crystal  case  method  result
intermediate in the aqueous cleavage of the Si-Br bond of Si(SiH3)3-Br (a cluster model of silicon after a halogen's etch) by water  6 further explicit waters, in pure water, associative path; at this point: adduct  B3LYP-D4/C-PCM  Si-Br distance (bond to the leaving group) 2.900 Å; Si-O distance (new bond) 1.823 Å; angle between the new bond and the bond to the leaving group 178 degrees
gas-phase silylation TS for MoBr4 + Si2Cl6 → Mo(SiCl3)Br3 + SiBrCl3  triplet PES  ωB97X-D3(BJ)  Si-Br distance (forming bond) 2.96 Å; Si-Br Mayer bond order (forming bond) 0.18